Calculated properties

We ran HSE06 hybrid DFT on an Ag dopant on a Si site in 3C-carborundum in F-43m, cubic (3C polytype, charge +1, spin 1, about C3v symmetry, nucleus: Si with 4 C at 1.87 to 1.89 Å, 3.76 Å from the atom with the most spin, mean of 3 alike) (remark: the isotropic part lacks core polarization) and found that its isotropic ²⁹Si hyperfine coupling a is -3.59 MHz and its axial ²⁹Si hyperfine coupling b (A∥ = a + 2b) is -0.27 MHz. When a pair made of substitutional Ge and substitutional Se in diamond cubic elemental silicon (charge +1, spin 1/2, about C3v symmetry, nucleus: Si with 4 Si at 2.35 to 2.36 Å, 7.93 Å from the atom with the most spin, mean of 3 alike) is calculated with r²SCAN on HSE06 geometries (remark: probably depends on the cell's size; the isotropic part lacks core polarization), the isotropic ²⁹Si hyperfine coupling a is -9.96 MHz and the axial ²⁹Si hyperfine coupling b (A∥ = a + 2b) is -0.57 MHz.